alpha-As2Te3 (C2/m), interstitial Zn
functional: r²SCAN+rVV10 with HSE06 band edges
remark: a lower state may be missing; such peaks were too low in GaN; this method missed its lab check on levels
emission peak if radiative (electron capture at charge +1): 0.29 eV

α-Ga₂O₃ (R3̄c, rhombohedral), interstitial Co (Coᵢ)
functional: r²SCAN with HSE06 band edges
remark: a lower state may be missing; such peaks were too low in GaN
emission peak if radiative (hole capture at charge +1): 2.41 eV

rhombohedral MoS₂, interstitial B (Bᵢ)
functional: r²SCAN+rVV10 with HSE06 band edges
remark: a lower state may be missing; a charge may not be stable; such peaks were too low in GaN
emission peak if radiative (electron capture at charge 0): 0.68 eV

zinc-blende AlP (F-43m), interstitial B
functional: r²SCAN with HSE06 band edges
remark: a lower state may be missing; such peaks were too low in GaN
emission peak if radiative (electron capture at charge +2): 0.92 eV

3C-SiC (F4̄3m, cubic), interstitial W (Wᵢ)
functional: r²SCAN with HSE06 band edges
remark: a lower state may be missing; such peaks were too low in GaN
emission peak if radiative (hole capture at charge +1): 0.80 eV

Si₂CN₄ (Aea2, orthorhombic), Al at the Si position (Al_Si)
functional: r²SCAN with HSE06 band edges + a polaron self-interaction correction
remark: such peaks were too low in GaN; this method missed its lab check on levels
emission peak if radiative (electron capture at charge 0): 3.74 eV

C (Fd-3m), Se on C's site
functional: r²SCAN with HSE06 band edges
remark: an unsure finite-size correction; such peaks were too low in GaN
emission peak if radiative (hole capture at charge +1): 2.21 eV

tetragonal perovskite BaTiO₃, Si at the Ba position (Si_Ba)
functional: r²SCAN with HSE06 band edges
remark: the perfect host is probably unstable at 0 K; such peaks were too low in GaN
emission peak if radiative (hole capture at charge +1): 1.45 eV

quartz (SiO₂) (P3₂21, trigonal), Cu at the Si position (Cu_Si)
functional: r²SCAN with HSE06 band edges
remark: an unsure finite-size correction; such peaks were too low in GaN; this method missed its lab check on levels
emission peak if radiative (hole capture at charge -2): 4.03 eV

tungstenite (WS₂) (P6₃/mmc, hexagonal), Bi at the W position (Bi_W)
functional: r²SCAN+rVV10 with HSE06 band edges
remark: not converged with the cell's size; a lower state may be missing; such peaks were too low in GaN; this method missed its lab check on levels
emission peak if radiative (electron capture at charge 0): 1.21 eV

zinc-blende ZnSe (F-43m), interstitial P
functional: r²SCAN with HSE06 band edges + a polaron self-interaction correction
remark: a lower state may be missing; a charge may not be stable; such peaks were too low in GaN
emission peak if radiative (electron capture at charge 0): 0.40 eV

β-Si₃N₄, interstitial B (Bᵢ)
functional: r²SCAN with HSE06 band edges
remark: a lower state may be missing; the guest may have taken a host atom's site; such peaks were too low in GaN
emission peak if radiative (hole capture at charge 0): 2.44 eV

2H-WSe2 (P63/mmc), I on Se's site
functional: r²SCAN+rVV10 with HSE06 band edges
remark: such peaks were too low in GaN; this method missed its lab check on levels
emission peak if radiative (hole capture at charge 0): 1.16 eV

B-Ta₂O₅, interstitial Pd (Pdᵢ)
functional: r²SCAN with HSE06 band edges
remark: a lower state may be missing; such peaks were too low in GaN
emission peak if radiative (electron capture at charge +3): 1.49 eV

zinc-blende GeSi (F4̄3m, cubic), O at the Ge position (O_Ge)
functional: r²SCAN with HSE06 band edges
remark: a less sure level; such peaks were too low in GaN
emission peak if radiative (hole capture at charge -1): 0.52 eV

HfZrO₄ (P1̄, triclinic), Ge at the Hf position (Ge_Hf), atomically ordered alloy
functional: r²SCAN with HSE06 band edges
remark: such peaks were too low in GaN
emission peak if radiative (hole capture at charge -2): 2.45 eV

CdI2-type HfS₂, Nb at the Hf position (Nb_Hf)
functional: r²SCAN+rVV10 with HSE06 band edges
remark: such peaks were too low in GaN; this method missed its lab check on levels
emission peak if radiative (hole capture at charge 0): 0.78 eV

wurtzite BeO, F at the O position (F_O)
functional: r²SCAN with HSE06 band edges
remark: the carriers may be the host's own; such peaks were too low in GaN; this method missed its lab check on levels
emission peak if radiative (hole capture at charge -1): 5.03 eV

monoclinic HfO₂, Sc at the Hf position (Sc_Hf)
functional: r²SCAN with HSE06 band edges + a polaron self-interaction correction
remark: a charge may not be stable; such peaks were too low in GaN; this method missed its lab check on levels
emission peak if radiative (electron capture at charge 0): 3.82 eV

ZnTe (F4̄3m, cubic), Cr at the Zn position (Cr_Zn)
functional: r²SCAN+rVV10 with HSE06 band edges
remark: such peaks were too low in GaN; this method missed its lab check on levels
emission peak if radiative (hole capture at charge -1): 1.15 eV

hexagonal La₂O₃, vanadium at the La position
functional: r²SCAN with HSE06 band edges
remark: such peaks were too low in GaN; this method missed its lab check on levels
emission peak if radiative (hole capture at charge +1): 1.53 eV

MgO (Fm-3m), interstitial Mn
functional: r²SCAN with HSE06 band edges
remark: a lower state may be missing; such peaks were too low in GaN
emission peak if radiative (electron capture at charge +2): 1.67 eV

GaAl₇N₈ (Cm, monoclinic), Cr at the Ga position (Cr_Ga), atomically ordered alloy
functional: r²SCAN with HSE06 band edges
remark: such peaks were too low in GaN; this method missed its lab check on levels
emission peak if radiative (hole capture at charge 0): 2.07 eV

wurtzite ZnO (P63mc), interstitial Mn
functional: r²SCAN with HSE06 band edges
remark: a lower state may be missing; an unsure finite-size correction; such peaks were too low in GaN
emission peak if radiative (electron capture at charge +3): 0.84 eV

rhombohedral YOF (R-3m), interstitial P
functional: r²SCAN with HSE06 band edges
remark: a lower state may be missing; such peaks were too low in GaN
emission peak if radiative (electron capture at charge +2): 2.30 eV

Al₇BN₈ (Cm, monoclinic), interstitial As (Asᵢ), atomically ordered alloy
functional: r²SCAN with HSE06 band edges
remark: a lower state may be missing; such peaks were too low in GaN
emission peak if radiative (electron capture at charge +2): 1.66 eV

zinc-blende GaAs (F-43m), interstitial W
functional: r²SCAN with HSE06 band edges
remark: a lower state may be missing; such peaks were too low in GaN
emission peak if radiative (hole capture at charge 0): 0.64 eV

GeAsSe (Pnna, orthorhombic), interstitial N (Nᵢ)
functional: r²SCAN+rVV10 with HSE06 band edges
remark: a lower state may be missing; such peaks were too low in GaN
emission peak if radiative (hole capture at charge -1): 1.20 eV

In3AlAs4 (P-43m), Ta on Al's site, an ordered alloy
functional: r²SCAN+rVV10 with HSE06 band edges
remark: such peaks were too low in GaN
emission peak if radiative (hole capture at charge +1): 0.41 eV

alpha-Al2O3 (R-3c), H on O's site
functional: r²SCAN with HSE06 band edges
remark: the carriers may be the host's own; a charge may not be stable; such peaks were too low in GaN; this method missed its lab check on levels
emission peak if radiative (hole capture at charge 0): 5.10 eV

anatase TiO₂, In at the Ti position (In_Ti)
functional: r²SCAN with HSE06 band edges
remark: such peaks were too low in GaN; this method missed its lab check on levels
emission peak if radiative (electron capture at charge 0): 1.71 eV

ScAl₇N₈ (Cm, monoclinic), Sb at the Sc position (Sb_Sc), atomically ordered alloy
functional: r²SCAN with HSE06 band edges
remark: a charge may not be stable; such peaks were too low in GaN
emission peak if radiative (hole capture at charge +1): 2.40 eV